Within r2SCAN meta-GGA, the neutral Zn vacancy (V_Zn) in tetragonal Zn4CsP3 (space group P4/mmm) is found to have a change of the net moment by a vacancy of 0.00 μB.
Within r2SCAN meta-GGA, orthorhombic W7NbRh16O48 (space group Fmmm) is found to have a density of 8.10 g/cm³, an energy above competing phases of 2 meV/atom, a cohesive energy of 5.50 eV/atom and a states at Fermi level of 0.23 per eV per atom.
Within HSE06 hybrid DFT, Al17O21N3 (space group P1) is found to have a theoretical least direct gap of 5.89 eV.
Within r2SCAN meta-GGA, orthorhombic Sn2Ca5 (space group Cccm) is found to have a net magnetic moment of 0.00 μB per atom.